Computed values

Crystal	Symmetry	Theory	Remark	Energy relative to zinc blende [meV atom⁻¹]
wurtzite mercury sulfide	#186	revPBE0	doubtful: it includes the strain energy of another functional's geometry	1.27
wurtzite aluminum antimonide	-	r2SCAN+D3(BJ)	doubtful: it includes the strain energy of another functional's geometry	8.40
ZnSe (zinc selenide)	#136	HSE06 hybrid DFT	doubtful: it includes the strain energy of another functional's geometry	45.36
GaAs (gallium arsenide)	#194	HSE06 hybrid DFT	doubtful: it includes the strain energy of another functional's geometry	456.1
hexagonal gallium phosphide	-	GFN1-xTB (tight binding)	-	7.12
B8 aluminum arsenide	-	MACE-MPA-0 (machine-learned potential)	-	253.4
wurtzite BAs	P63mc	WC	doubtful: it includes the strain energy of another functional's geometry	7.96
CdO (cadmium oxide)	#160	DFT-LDA	doubtful: it includes the strain energy of another functional's geometry	-7.05
SiGe	P-3m1	RPA@r2SCAN	-	19.41
InP (indium phosphide)	#136	r2SCAN meta-GGA	-	71.72
wurtzite cadmium selenide	#186	PET-OMat-S (machine-learned potential)	-	0.14
wurtzite boron phosphide	-	HSE03	doubtful: it includes the strain energy of another functional's geometry	12.40
wurtzite BeTe	P63mc	HSE06 hybrid DFT	doubtful: it includes the strain energy of another functional's geometry	5.58
wurtzite beryllium oxide	#186	r2SCAN meta-GGA	-	-7.32
B8 magnesium telluride	-	RPA@r2SCAN	-	35.33
BeSe (beryllium selenide)	#164	r2SCAN+rVV10	-	111.3